First-principles data

wurtzite zinc monoxide, zinc–oxygen divacancy (V_Zn–V_O), charge +2, spin 1, about Cs symmetry, nucleus: Zn with 4 O at 1.93 to 2.00 Å, 2.0 Å from the atom with the most spin, mean of 2 alike; PBEsol on HSE06 geometries; quadrupole coupling eQVzz/h of ⁶⁷Zn: 10.1 MHz; net spin on the atom (in its Voronoi cell): 0.016 electrons
InGaZnO4 [P2/m], F on O's site next to interstitial F, Ga and Zn ordered in rows, charge +1, spin 1/2, on the O site with 2 Ga and 2 Zn at a mean 1.99 Å, about C1 symmetry, nucleus: Zn with 5 O at 1.96 to 2.13 Å, 2.13 Å from the atom with the most spin; PBEsol on HSE06 geometries; quadrupole coupling eQVzz/h of ⁶⁷Zn: -10.3 MHz; net spin on the atom (in its Voronoi cell): 0.015 electrons